Calculated properties

CdMg₂TeSe₂ [Cmc2₁] by HSE06 => calculated energy band gap 2.76 eV
AlGe [Pbca] by r2SCAN => cell volume per atom 20.2 Å^3/atom